Simulation summary

* clean W(110) vs. a-Si$_{3}$N$_{4}$, σ(NH$_{2}$) = 4.3 nm⁻², σ(NH) = 4.3 nm⁻², initial uptake of MoCl5 after the inhibitor benzenethiol (100 Pa; a layer with a one-molecule gap in each cell wherever it stays), precursor partial pressure 10 Pa: transition-state theory on r2SCAN+rVV10 (no better than guessing on published processes) (remark: this method missed its lab check on sticking probabilities; first steps on ideal surfaces, not a film's selectivity; one patch of a glass that a learned potential made; the slab has a lower form; this approach missed its lab check on selectivity; uptake on Si3N4 may be too high; uptake on W(110) is rough) lg of the substrate-to-substrate uptake rate ratio, W(110) divided by Si$_{3}$N$_{4}$, T = 250 °C 0.0, lg of the substrate-to-substrate uptake rate ratio, W(110) divided by Si$_{3}$N$_{4}$, T = 400 °C 0.1, lg of the substrate-to-substrate uptake rate ratio, W(110) divided by Si$_{3}$N$_{4}$, T = 550 °C 1.4